Calculated properties

crystal	space group	method	ΔE<sub>f</sub> [eV/atom]
Tm<sub>2</sub>Pd<sub>4</sub>SnSb	R-3m	PBE	-0.87